Computed values

We ran r2SCAN on Nb5S4 in I4/m and found that its resistivity at 300 K is 102.3 μΩ cm.
When BeAl2SiN4 in Pc is calculated with r2SCAN, the formation energy is -1.50 eV/atom.
We ran HSE06 on BaZnCl4 in Pnna and found that its calculated least direct gap is 6.17 eV, its density is 3.24 g/cm³ and its energy above competing phases is -5 meV/atom.
We ran HSE06 with independent particles, at long wavelengths on MgIn2N2 in R-3m and found that its long-wave birefringence by independent particles on HSE06's bands is 0.300 and its long-wave refractive index by independent particles on HSE06's bands is 2.78.
When cubic Ho2O3 is calculated with r2SCAN (remark: 4f moments left out), the magnetic moment is 0.00 μB/atom.
We ran r2SCAN on Hf2ZrIrN(001) surface in Cmcm and found that its surface energy is 2.36 J/m2.
We ran r2SCAN on the (101) surface of La2GeP in Cmcm and found that its work function is 3.02 eV.
We ran linear response in r2SCAN on Ho3Pd3Ga8 in Immm and found that its electron-phonon coupling λ is 0.36.
When NaDyO2 in C2/c is calculated with HSE06 (remark: 4f levels left out), the calculated band gap is 5.78 eV.
We ran r2SCAN on Mn2Fe4Ga2C in P4/mmm and found that its formation energy is -0.09 eV/atom.
When Gd3InO6 in R-3 is calculated with r2SCAN, the bulk modulus is 147 GPa.
Experimentally, BaClF (P4/nmm) has a density of 4.51 g/cm³ (tetragonal, 291 K). When matlockite-type BaClF in P4/nmm is calculated with HSE06, the calculated least direct gap is 6.84 eV, the density is 4.50 g/cm³ and the energy above competing phases is -40 meV/atom.